* Ag2Au9Ge (space group P4/mmm, tetragonal): r2SCAN absorption cross section per particle volume (C_abs/V) for a small sphere immersed in water, 400 to 700 nm 24 μm²/μm³, absorption cross section per particle volume (C_abs/V) for a small sphere immersed in water, 700 to 1350 nm 2.6 μm²/μm³
* Rh2PtAl3 (space group P4/mmm, tetragonal): r2SCAN (remark: elastically unstable) elastic stiffness constant C11 202 GPa, elastic stiffness constant C12 274 GPa, elastic stiffness constant C13 155 GPa, elastic stiffness constant C33 338 GPa, elastic stiffness constant C44 109 GPa, elastic stiffness constant C66 114 GPa
* C10H8N14Zn (space group P-1, triclinic): r2SCAN+rVV10 m_e* (8° from [01−1]) 9.4 m_e, electron mass 12° off the a-axis 13 m_e, electron effective mass m* along a direction tilted 23° from the reciprocal axis b* 22 m_e
* Ag5GaTe6 (space group C2/m, monoclinic): r2SCAN+rVV10 calculated band gap 0.00 eV